Compound & Space group & System & Method & Remark & Result \\
\hline
Sc5FeSe6 & P-31m & on the lattice of Sc5FeTe6 & rev-vdW-DF2 & - & DOS near E$_F$ (about ±0.4 eV) 0.939 states/eV per atom; near-E$_F$ spin polarization -22.62 %; largest single-site spin moment (m$_{max}$) 2.901 μ_B \\
Ge$_7$Sb & R3m, rhombohedral & - & HSEsol & doubtful & DOS near E$_F$ (about ±0.4 eV) 0.290 states/eV per atom \\
Sn3Si3Ge2 & Cm & - & r²SCAN & - & DOS near E$_F$ (about ±0.4 eV) 0.047 states/eV per atom; excess enthalpy over a mechanical mixture of C2/m Si$_3$Ge and C2/m Sn$_3$Ge 91.27 meV atom⁻¹ \\
CaInPd2 & P4/mmm & - & mBEEF & - & DOS near E$_F$ (about ±0.4 eV) 0.337 states/eV per atom; excess enthalpy over a mechanical mixture of Pm$\bar{3}$m CaPd and Pm$\bar{3}$m InPd -42.86 meV atom⁻¹ \\
Ir3WO8 & Immm & - & optB86b-vdW & - & DOS near E$_F$ (about ±0.4 eV) 0.445 states/eV per atom; largest single-site spin moment (m$_{max}$) 0.000 μ_B \\
ScMnNiRh & Pmmm & - & optB86b-vdW & - & DOS near E$_F$ (about ±0.4 eV) 0.520 states/eV per atom; near-E$_F$ spin polarization -25.78 %; largest single-site spin moment (m$_{max}$) 3.626 μ_B \\
ordered LaPtSb$_{0.25}$P$_{0.75}$ & Imm2, orthorhombic & - & r2SCAN-L & - & DOS near E$_F$ (about ±0.4 eV) 0.413 states/eV per atom \\
Mo2Ru2CoIrSi6 & Fmm2 & +3.6% shear strain between [010] and [001] & GGA-PBEsol & - & DOS near E$_F$ (about ±0.4 eV) 0.441 states/eV per atom; energy relative to the unstrained structure 2.130 meV atom⁻¹; shear stress τ 1.423 GPa \\
hcp silver & - & - & HSE12 & - & DOS near E$_F$ (about ±0.4 eV) 0.245 states/eV per atom; highest Γ-point phonon frequency of the simulation cell 160.9 1/cm \\
Ru$_2$CuPtO$_8$ & Immm, orthorhombic & -1.5% isotropic strain within the (100) plane & GGA-PBEsol & - & DOS near E$_F$ (about ±0.4 eV) 0.618 states/eV per atom; energy relative to the unstrained structure 4.575 meV atom⁻¹; average in-plane stress (σ$_{xx}$ + σ$_{yy}$)/2 (tensile > 0) -4.917 GPa \\
Ta$_3$Nb$_2$Bi & Cmmm, orthorhombic & - & DFT-LDA & - & DOS near E$_F$ (about ±0.4 eV) 0.759 states/eV per atom \\
SnGe7C4 & P3m1 & +0.5% uniaxial strain along [11-20] & r²SCAN & - & DOS near E$_F$ (about ±0.4 eV) 0.137 states/eV per atom; energy relative to the unstrained structure 0.188 meV atom⁻¹; σ (uniaxial, tension positive) 0.838 GPa \\
La$_3$Y$_3$InGa$_2$Ge$_3$ & C2, monoclinic & -1.5% isotropic strain within the (001) plane & GGA-PBEsol & - & DOS near E$_F$ (about ±0.4 eV) 0.727 states/eV per atom; energy relative to the unstrained structure 5.494 meV atom⁻¹; average in-plane stress (σ$_{xx}$ + σ$_{yy}$)/2 (tensile > 0) -2.419 GPa \\
NbPd2 & C2/m & - & HSE & - & DOS near E$_F$ (about ±0.4 eV) 0.495 states/eV per atom; highest Γ-point phonon frequency of the simulation cell 220.3 1/cm \\
Mo$_6$AlSn & Pm$\bar{3}$, cubic & - & LAK & - & DOS near E$_F$ (about ±0.4 eV) 0.503 states/eV per atom; excess enthalpy over a mechanical mixture of Pm$\bar{3}$n Mo$_3$Sn and Pm$\bar{3}$n Mo$_3$Al 3.668 meV atom⁻¹ \\
ordered MgLaAgSi$_{0.5}$Ge$_{1.5}$ & C2, monoclinic & - & HISS+SOC & - & DOS near E$_F$ (about ±0.4 eV) 0.338 states/eV per atom; excess enthalpy over a mechanical mixture of I$\bar{4}$m2 MgLaAgSi$_2$ and I$\bar{4}$m2 MgLaAgGe$_2$ 1.461 meV atom⁻¹ \\
Zr$_3$WSSe$_7$ & Pm, monoclinic & - & DFT-LDA & - & DOS near E$_F$ (about ±0.4 eV) 0.509 states/eV per atom \\
VRh & Cmcm & - & LDA (VWN) & - & DOS near E$_F$ (about ±0.4 eV) 0.991 states/eV per atom \\
Mg3Mn3Se4Te2 & P3m1 & on the lattice of Mg3Zn3Se4Te2 & GGA-PBEsol & - & DOS near E$_F$ (about ±0.4 eV) 0.322 states/eV per atom; near-E$_F$ spin polarization -66.31 %; largest single-site spin moment (m$_{max}$) 4.302 μ_B \\
Zr$_2$PSeS & P2/m, monoclinic & - & r2SCAN+D3(BJ) & - & DOS near E$_F$ (about ±0.4 eV) 0.309 states/eV per atom; highest Γ-point phonon frequency of the simulation cell 387.3 1/cm; excess enthalpy over a mechanical mixture of R$\bar{3}$m Zr$_2$PS$_2$ and R$\bar{3}$m Zr$_2$PSe$_2$ 0.220 meV atom⁻¹ \\
InSnSb & P3m1, trigonal & - & GGA-PBEsol & - & DOS near E$_F$ (about ±0.4 eV) 0.383 states/eV per atom \\
ordered LaP$_{0.5}$Sb$_{0.5}$ & R$\bar{3}$m, rhombohedral & - & HISS & - & DOS near E$_F$ (about ±0.4 eV) 0.079 states/eV per atom \\
L12 CrNi$_3$ & Pm$\bar{3}$m, cubic & - & AM05 & - & DOS near E$_F$ (about ±0.4 eV) 1.275 states/eV per atom; near-E$_F$ spin polarization 66.51 %; largest single-site spin moment (m$_{max}$) 2.088 μ_B \\
Co2MnFe & P4/mmm & - & HSE & - & DOS near E$_F$ (about ±0.4 eV) 0.420 states/eV per atom; near-E$_F$ spin polarization -52.32 %; highest Γ-point phonon frequency of the simulation cell 298.1 1/cm; largest single-site spin moment (m$_{max}$) 3.763 μ_B \\
Ta4Ni3 & P6/mmm & - & GGA-PBEsol & - & DOS near E$_F$ (about ±0.4 eV) 0.911 states/eV per atom; shear modulus (VRH average) 125.5 GPa; modulus of elasticity (Hill average) 318.4 GPa; C$_{11}$ 425.2 GPa; C$_{12}$ 135.3 GPa; C$_{13}$ 121.7 GPa \\
In6Sb3Te2Se & C2/m & - & LDA (VWN) & - & DOS near E$_F$ (about ±0.4 eV) 0.398 states/eV per atom \\
Zr6PtBiSb & P-6 & - & HSE & - & DOS near E$_F$ (about ±0.4 eV) 0.504 states/eV per atom; shear modulus (VRH average) 68.18 GPa; modulus of elasticity (Hill average) 172.7 GPa; highest Γ-point phonon frequency of the simulation cell 222.7 1/cm; excess enthalpy over a mechanical mixture of P$\bar{6}$2m Zr$_6$PtSb$_2$ and P$\bar{6}$2m Zr$_6$PtBi$_2$ -0.978 meV atom⁻¹; Poisson's ratio from the Hill-averaged bulk and shear moduli 0.267 \\
Ta$_4$Ni$_5$Ir$_3$ & C2/m, monoclinic & - & BEEF-vdW & - & DOS near E$_F$ (about ±0.4 eV) 0.875 states/eV per atom; excess enthalpy over a mechanical mixture of Cmmm TaIr$_2$ and Cmmm TaNi$_2$ 9.208 meV atom⁻¹ \\
YTa3Al8 & R3m & - & r²SCAN & - & DOS near E$_F$ (about ±0.4 eV) 0.448 states/eV per atom \\
Mo$_4$Ir$_3$Rh & I4/mmm, tetragonal & - & DFT-LDA & - & DOS near E$_F$ (about ±0.4 eV) 0.635 states/eV per atom \\
AuCu$_4$Sn$_3$ & Pmm2, orthorhombic & - & optB86b-vdW & - & DOS near E$_F$ (about ±0.4 eV) 0.399 states/eV per atom \\
Ag3AuAl4 & I4mm & - & r²SCAN & - & DOS near E$_F$ (about ±0.4 eV) 0.236 states/eV per atom; highest Γ-point phonon frequency of the simulation cell 308.5 1/cm \\